DFT results

* F-terminated α-cristobalite SiO₂(101) (4.9 F nm⁻²), etch step (*O)SiF3 + HF(g) + H2O(g) → *OH + H2O(g) + SiF4(g) (HF breaking the last Si-O back bond, with H2O as the proton's relay; once the site has reacted with 2 HF), 1.63 nm² slab model: r²SCAN+rVV10 highest occupied level of the slab relative to the vacuum level before reaction -9.17 eV, E_LUMO − E_vac of the slab before reaction -2.26 eV, highest occupied energy level of the slab relative to vacuum after the reaction step and removal of any gaseous product -8.86 eV, lowest unoccupied eigenvalue of the reacted slab, referenced to the vacuum level, with no gas-phase products present -2.09 eV
* Si(111) with a single hydrogen atom chemisorbed on each first-layer silicon atom, etch step (*Si)SiHCl2 + HF(g) → *SiH + SiHCl2F(g) (HF breaking the last Si-Si back bond), 1.15 nm² slab model: r²SCAN+rVV10 (remark: its k-points omit Γ, so the gap may be too wide) highest occupied level of the slab relative to the vacuum level before reaction -5.32 eV, E_LUMO − E_vac of the slab before reaction -3.88 eV, highest occupied energy level of the slab relative to vacuum after the reaction step and removal of any gaseous product -5.05 eV
* fluorinated bixbyite In2O3(111), with 3.4 F per nm², 1.78 nm² cell: r²SCAN+rVV10 slab VBM vs. vacuum -7.25 eV, lowest empty electronic level of the slab, measured from vacuum -5.26 eV
* amorphous HfO2 with 6.7 OH per nm², inhibitor layer of 2,2,6,6-tetramethyl-3,5-heptanedione (enol) (bound by Hthd + OH* → C11H19O2* + H2O), 1.19 nm² cell, 0.8 molecules per nm²: r²SCAN+rVV10 (remark: one patch of a glass that a learned potential made) HOMO level of the slab relative to vacuum -5.02 eV, energy of the slab's lowest empty electronic level with the vacuum level at zero -2.22 eV
* pristine (110) facet of rutile-phase SnO₂, etch step CH3F(g) → CH3 (on 1 O) + F (on 1 Sn) (CH3F breaking its C-F bond), 1.29 nm² slab model: r²SCAN+rVV10 (remark: sensitive to the slab's thickness) highest occupied level of the slab relative to the vacuum level before reaction -7.83 eV, E_LUMO − E_vac of the slab before reaction -6.43 eV, difference in outward supercell dipole between the transition state and the starting surface (TS minus surface) 0.66 e Å
* amorphous InGaZnO₄ with 1.7 oxygen atoms per nm² of its clean surface exchanged for fluorine at 2 F per O, A = 1.16 nm² per surface cell: HSE06//r²SCAN+rVV10 (remark: one patch of a glass that a learned potential made) slab VBM vs. vacuum -8.23 eV, lowest empty electronic level of the slab, measured from vacuum -5.13 eV
* hydroxylated α-Al2O3(0001), with 15.3 bridging OH per nm², after replacing 5.1 OH per nm² by Cl, 1.37 nm² cell: r²SCAN+rVV10 (remark: a rebuilt layer, which a real surface needn't reach) slab VBM vs. vacuum -7.97 eV, lowest empty electronic level of the slab, measured from vacuum -2.74 eV
* clean GaP(001)-2×4 with mixed dimers, reaction InCH3(g) → InCH3* (adsorption of a growth species), 2.36 nm² cell: r²SCAN+rVV10 (remark: a bond of the slab itself opens; its k-points omit Γ, so the gap may be too wide) highest occupied level of the slab (before adsorption, relative to vacuum) -4.89 eV, lowest unoccupied level of the slab (before adsorption, relative to vacuum) -3.41 eV, highest occupied level of the slab (with the molecule adsorbed, relative to vacuum) -4.79 eV, lowest unoccupied level of the slab (with the molecule adsorbed, relative to vacuum) -3.39 eV
* bare β-Si3N4(0001), reaction SiH3(NiPr2) → SiH3* + NiPr2* (dissociative adsorption), lateral cell size 1.50 nm²: r²SCAN+rVV10 highest occupied level of the slab relative to the vacuum level before the reaction -6.21 eV, vacuum-referenced LUMO level of the slab prior to the reaction -3.34 eV
* (1̄11) crystal plane of beta-phase ZrF₄, as a surface, A = 1.80 nm² per surface cell: r²SCAN+rVV10 slab VBM vs. vacuum -10.10 eV, lowest empty electronic level of the slab, measured from vacuum -4.57 eV
* S-exchanged, initially bare w-ZnO(101̄0) (1.5 O nm⁻² replaced), A = 1.34 nm² per surface cell: HSE06//r²SCAN+rVV10 slab VBM vs. vacuum -6.67 eV, lowest empty electronic level of the slab, measured from vacuum -4.39 eV
* amorphous WO3 with 4.1 OH per nm² (a model of tungsten's native oxide), full inhibitor layer of trimethoxy(propyl)silane (bound by Si(nPr)(OMe)3 + H* → SiC5H13O2* + CH4O), 1.46 nm² cell, 2.0 molecules per nm²: r²SCAN+rVV10 (remark: one patch of a glass that a learned potential made) HOMO level of the slab relative to vacuum -6.50 eV, energy of the slab's lowest empty electronic level with the vacuum level at zero -4.44 eV
* H-terminated Si₀.₅Ge₀.₅(100)-(2×1) with one H per dimer atom, etch step (*Si)2SiH2 + H(g) → (*Si)SiH3 + *Si• (H• breaking the Si-Si back bond; once the site has reacted with 1 H2), at a site with one Si that starts bonded to H at 1.49, H at 1.49, Si at 2.35 and Si at 2.35 Å, whose 2.35 Å bond breaks, 1.22 nm² cell: r²SCAN+rVV10 (remark: its k-points omit Γ, so the gap may be too wide; one random arrangement of the alloy) highest occupied level of the slab relative to the vacuum level before reaction -5.07 eV, E_LUMO − E_vac of the slab before reaction -3.31 eV
* wurtzite CoO(0001) with 5.7 bridging OH per nm² (a model of cobalt's native oxide), full inhibitor layer of pyridine (bound by pyridine → pyridine*), 1.40 nm² cell, 2.8 molecules per nm²: r²SCAN+rVV10 (remark: this layer may not form) HOMO level of the slab relative to vacuum -2.79 eV, energy of the slab's lowest empty electronic level with the vacuum level at zero -1.80 eV
* diamond(100)(2×1) + 4.0 F/nm², adsorbed on the bare symmetric-dimer surface, A = 1.01 nm² per surface cell: HSE06//r²SCAN+rVV10 (remark: r2SCAN+rVV10 missed its lab check on level shifts; r2SCAN+rVV10's magnetism here may be an artefact) slab VBM vs. vacuum -7.02 eV, lowest empty electronic level of the slab, measured from vacuum -4.16 eV
* adsorbate-free GaN(101̄0), etch step SF4(g) → F (on 1 Ga) + SF3 (on 1 Ga and 1 N) (SF4 breaking its S-F bond), 0.99 nm² slab model: r²SCAN+rVV10 highest occupied level of the slab relative to the vacuum level before reaction -5.87 eV, E_LUMO − E_vac of the slab before reaction -3.95 eV, change in the slab's outward dipole per simulation cell from the unreacted surface to the products before desorption -0.55 e Å
* 4H-SiC(0001) covered by adsorbed hydrogen, neutral N atom on Si's site, lateral cell size 0.98 nm²: r²SCAN+rVV10 (remark: its k-points omit Γ, so the gap may be too wide) highest occupied level of the slab (with N in the top atomic layer, without that site's H, relative to vacuum) -5.41 eV, lowest unoccupied level of the slab (with N in the top atomic layer, without that site's H, relative to vacuum) -3.16 eV
* Br-adsorbed Ge(100) (θ = 9.4 Br/nm², clean starting surface: p(2×2), buckled dimers), A = 1.28 nm² per surface cell: r²SCAN+rVV10 (remark: a rebuilt layer, which a real surface needn't reach; this method missed its lab check on level shifts) slab VBM vs. vacuum -6.29 eV, lowest empty electronic level of the slab, measured from vacuum -5.24 eV
* structure obtained from a monolayer of MoS₂ by exchanging 2.9 S/nm² for 2 O apiece, A = 1.40 nm² per surface cell: r²SCAN+rVV10 (remark: a rebuilt layer, which a real surface needn't reach; this coverage is unstable against its neighbours, or a lower structure was missed) slab VBM vs. vacuum -5.90 eV, lowest empty electronic level of the slab, measured from vacuum -5.63 eV
* hydroxylated monoclinic ZrO₂(1̄11) with 4.5 bridging OH nm⁻², inhibitor layer of (dimethylamino)trimethylsilane (bound by SiMe3(NMe2) + H* → SiC3H9* + C2H7N), 1.33 nm² supercell, coverage of 0.8 molecules/nm²: r²SCAN+rVV10 HOMO level of the slab relative to vacuum -6.30 eV, energy of the slab's lowest empty electronic level with the vacuum level at zero -1.91 eV
* bare GaAs(110) following chlorine adsorption, 8.9 × 10¹⁴ cm⁻² Cl added, A = 1.35 nm² per surface cell: HSE06//r²SCAN+rVV10 (remark: a rebuilt layer, which a real surface needn't reach; r2SCAN+rVV10 missed its lab check on level shifts) slab VBM vs. vacuum -6.40 eV, lowest empty electronic level of the slab, measured from vacuum -4.69 eV